| Crystal | Space group | Theory | net magnetization [Bohr magnetons per atom] |
|---|---|---|---|
| antifluorite Rb2O | Fm-3m | r2SCAN | 0.00 |
| Hf₃In₂N₂ | C2/m | r2SCAN | 0.00 |